- α-Al2O3 [R-3c], vacancy on O's site, neutral: GGA-PBEsol (remark: a lower structure may have been missed; this charge state may not be the stable one) distance of the 2 nearest-neighbour Al atoms from the vacant lattice site 1.76 Å, radial distance r from the vacancy to its 3rd to 4th nearest aluminum atoms 1.99 Å